Simulation summary

δ-YH2 was studied in WC, where its formation enthalpy equals -0.8 eV/atom. In the lab, it shows a formation enthalpy of -221.8 kJ/mol, or -0.7663 eV/atom (cubic, 298 K).

W5Mo4 (space group P-3m1) (same cell size and shape as Ta4W5) was studied in r²SCAN (remark: without LO-TO splitting), where its highest Γ-point phonon frequency equals 230 cm^-1.